## CSi$_{3}$ (P-4m2, no. 115)
GFN1-xTB (tight binding) results
c$_{44}$: 89.34 GPa